Formula & Symmetry & System & Method & Remark & Result & measured \\
\hline
LiAg$_{2}$La$_{3}$O$_{6}$ & #12 & - & HSE06 & - & computed energy gap 4.37 eV & - \\
Zr2SSeTe2 & P3m1 & - & r2SCAN+D3(BJ) & - & lowest zone-centre optic mode frequency (negative when imaginary) 16.03 1/cm & - \\
ZrPt$_{8}$ & #139 & - & r2SCAN & - & lowest zone-centre optic mode frequency (negative when imaginary) 89.23 1/cm & - \\
AuSiP$_{2}$ & #115 & - & LDA & - & K$_{0}$ 108 GPa & - \\
GaAl$_{5}$PAs$_{5}$ & #156 & +1.2% equibiaxial strain in (0001) & HSE06 & - & computed direct band gap 1.977 eV & - \\
Cu$_{2}$YGaS$_{4}$ & #82 & - & PBEsol & - & atomic volume 20.3 Å³/atom & - \\
Co$_{2}$AlSi$_{3}$ & #224 & - & r2SCAN & - & ΔH$_{f}$ -0.40 eV/atom & - \\
YbCo2 & I41/amd & - & PBEsol & doubtful & mean density of states in a window of roughly ±0.4 eV centred on E$_{F}$ 2.636 states/eV per atom; spin polarization around the Fermi energy -61.05 % & - \\
Ta3Ru4Al & Cmmm & - & SevenNet-0 (machine-learned potential) & without LO-TO splitting & ω$_{max}$(Γ) 268 1/cm & - \\
ScCd$_{3}$AlO$_{6}$ & #160 & pressure: 8 GPa & MACE-MPA-0 (machine-learned potential) & without LO-TO splitting & ω$_{max}$(Γ) 671 1/cm & - \\
zinc-blende ZnSe & F-43m & -3% uniaxial strain along [001] & LDA & - & lowest zone-centre optic mode frequency (negative when imaginary) 218.2 1/cm & - \\
CdZn$_{5}$S$_{4}$Se$_{2}$ & #156 & - & r2SCAN & - & electron effective mass 0.17 m_0 & - \\
BiPTe$_{2}$S & #10 & - & HSE03 & - & computed energy gap 0.36 eV & - \\
ZnPd$_{2}$In & #225 & - & HSE06 & - & lowest zone-centre optic mode frequency (negative when imaginary) 111.5 1/cm & - \\
Ca$_{2}$MgNBi & #123 & - & PBEsol & - & single-crystal elastic constant C44 63.89 GPa; Poisson's ratio ν$_{H}$ in the Hill approximation 0.183; polycrystalline longitudinal sound velocity 5.038 km s⁻¹; speed of sound (shear waves, polycrystal) 3.137 km s⁻¹; θ$_{D}$ from elastic constants 374.1 K & - \\
Y2ScInN4 & P4/mmm & -1% biaxial strain in the (001) plane & BEEF-vdW & without LO-TO splitting & ω$_{max}$(Γ) 469 1/cm & - \\
wurtzite-derived Zn$_{2}$PN$_{3}$ & - & -2% [100] uniaxial strain & PBEsol & without LO-TO splitting & ω$_{max}$(Γ) 985 1/cm & - \\
Pb$_{3}$CaTe$_{4}$ & #65 & - & PBEsol & - & atomic volume 33.1 Å³/atom & - \\
KHF2 & R-3m & - & r2SCAN & - & mass density 1.906 g/cm3; mean nearest-neighbour distance 1.516 Å; lattice parameter along the a axis 4.056 Å; unit cell dimension c 14.33 Å; K-site bond length averaged over the 6 nearest neighbours 2.656 Å & KHF2 (α, I4/mcm): density = 2.37 g/cm³ (relative density) \\
rock-salt gallium nitride & #225 & +1% [001] uniaxial strain & LDA & - & E$_{strained}$ − E$_{unstrained}$ 0.744 meV/atom; uniaxial stress σ (positive in tension) 2.575 GPa & - \\
VCr$_{2}$ & #227 & - & MACE-MPA-0 (machine-learned potential) & - & atomic volume 12.6 Å³/atom & - \\
SnGe$_{7}$C$_{2}$ & #119 & -1% equibiaxial strain in (100) & HSE06 & - & computed energy gap 0.00 eV & - \\
TaNi$_{6}$In & #187 & - & PET-OMat-S (machine-learned potential) & - & ΔH$_{f}$ -0.20 eV/atom & - \\
Ga$_{6}$NP$_{5}$ & #25 & - & PET-OMat-S (machine-learned potential) & - & atomic volume 19.1 Å³/atom & - \\